First-principles data

compound	space group	functional	mean atomic volume [A^3/atom]
Sn3GeSSe7	Cm	r2SCAN+D3(BJ)	25.0